## atomic I adsorbed on Ru(0001) precovered with 4.9 I per nm², 1.02 nm² cell
rev-vdW-DF2 results
closest I(ads)–Ru(surf) contact: 2.67 Å